Simulation summary

DFT (PBEsol) predicts that the (110) surface of GeTe2 (I-42d) (10.3 Å film) has an electron affinity χ of 4.73 eV.